AlClI2_ads → AlI2_ads + Cl_ads on aluminum-terminated theta-phase CuAl2(001) | harmonic transition-state theory on r2SCAN+rVV10//rev-vdW-DF2 (remark: the same calculation in rev-vdW-DF2 missed its lab check on barriers) | log10 of the forward rate constant in s⁻¹ (200 °C): 8.5 | log10 of the forward rate constant in s⁻¹ (300 °C): 9.2 | log10 of the forward rate constant in s⁻¹ (400 °C): 9.7 | log10 of the backward rate constant in s⁻¹ (300 °C, per site at unit coverages): 8.9 | log10 of the reaction probability per collision from the gas (300 °C): 0.0
dimerized 2×1 (100) surface of Si0.5Ge0.5 with one hydrogen atom chemisorbed on each dimer atom, band of the Si-H stretch of SiH bonded to three Ge (one mode per cell) at the reacting site before the step Si-H* + HfCl4 → Si-HfCl3* + HCl, lateral cell size 1.2 nm² | DFT-PBEsol (remark: not checked against measurements; one random arrangement of the alloy; rough, from few k-points) | infrared intensity (per cell, summed over both in-plane directions): 18 km/mol
amorphous InGaZnO4 of low density (4.75 g/cm³), In atom (bonded to 4 O; 1.98 Å from the defect) at an O vacancy (charge +2; the missing O was bonded to 1 In and 2 Ga; nearest metals In at 2.0 Å, Ga at 2.7 Å, Ga at 3.0 Å, Ga at 3.2 Å and Ga at 3.7 Å) | DFT-r2SCAN (remark: not checked against measurements; a learned potential made the glass; includes a lasting rearrangement of the glass; without the cell's charged background, about 0.2 eV higher per unit of positive charge; with the core hole its sign may differ) | initial-state In 1s binding-energy shift (relative to its element's mean in the defect-free film): 0.57 eV | initial-state In 1s binding-energy shift (relative to the same atom without the defect): 0.13 eV
the aqueous reaction NH2OH + Si(OH)3(NHSiH3) → Si(OH)3(ONH2) + SiH3(NH2), undissociated molecules at 1 mol/L in pure water, no explicit solvent | LC-ωPBE-D3(BJ)/SMD//B3LYP-D4 (remark: checked against only a few measurements) | Gibbs energy of reaction at 25 °C: -17.9 kJ/mol
gas-phase dissociative electron attachment e⁻ + BMe2(OH) → BMe2 + OH⁻ | CCSD(T)//ωB97X-D3(BJ) (remark: not checked against measurements) | thermochemical threshold energy at 0 K: 4.62 eV
Te–Pt pair (neutral atoms, isolated), lowest-energy state found, with respect to the isolated atoms | scalar-relativistic PBE0 (remark: not checked against measurements; lacks spin-orbit coupling, which matters here) | interaction energy (1.2 Å apart): 134.5 eV | interaction energy (1.3 Å apart): 85.49 eV | interaction energy (1.4 Å apart): 53.20 eV | interaction energy (1.5 Å apart): 32.34 eV | interaction energy (1.6 Å apart): 18.80 eV | interaction energy (1.8 Å apart): 4.383 eV
boron arsenide (BAs) (F-43m, #216), coherent (111) twin boundary, twinned by rotation, not reflection, both in-plane axes shortened by 2% | HSE06 on r2SCAN geometries | step in an electron's potential energy across the fault (going towards the cation face): -0.024 eV
4H-SiC (P63mc), B on C's site next to B on C's site, in its lowest form at each charge | DFT-HSE06 (remark: not checked against measurements) | lowest principal value of the elastic dipole (positive if it expands the crystal) (charge -1, Fermi level at the valence band top): 4.0 eV | middle principal value of the elastic dipole (positive if it expands the crystal) (charge -1, Fermi level at the valence band top): 17.2 eV | highest principal value of the elastic dipole (positive if it expands the crystal) (charge -1, Fermi level at the valence band top): 20.9 eV
WF6 adsorbed on amorphous Al2O3 with 7.2 F per nm², molecular adsorbate, areal density 0.90 nm⁻² | r2SCAN+rVV10 (remark: one small patch, and a learned potential made the glass; the surface is metastable, as it has a lower form; a bond of the surface opens) | deformation energy of the surface: 7.31 eV | deformation energy of the adsorbate: 5.08 eV | interaction energy of the deformed adsorbate and surface: -14.41 eV | nonlocal dispersion term of the adsorption energy: -0.38 eV
gas-phase dissociative ionization e⁻ + Mg(NMe2) → Mg⁺ + NMe2 + 2 e⁻ | CCSD(T)//ωB97X-D3(BJ) (remark: not checked against measurements) | thermochemical threshold energy at 0 K: 8.93 eV
product complex for the gas-phase ligand-exchange reaction MoO2Cl2 + AlH3 → MoH(O)2Cl + AlH2Cl, in the singlet electronic state | PBE0-D3(BJ)//ωB97X-D3(BJ) (remark: not checked against measurements) | enthalpy at 298 K relative to the separated reactants: -145.2 kJ/mol
Au (Fm-3m), r2SCAN structure | DFT-PBEsol | mean Fermi velocity: 13.5 ×10⁵ m/s